Simulation summary

Compound, Case, Theory, Remark, Mean ICOHP of the intact back bonds to Ir before the modification (surface Ir bonded to 1 Cl of the added atoms) [eV], Mean ICOHP of the intact back bonds to Ir after the modification (surface Ir bonded to 1 Cl of the added atoms) [eV]
Cl/Ir(111) with 7.9 Cl atoms nm⁻² adsorbed on the originally clean surface, 0.76 nm² cell, r²SCAN+rVV10, from a provisional projection, -1.53, -1.46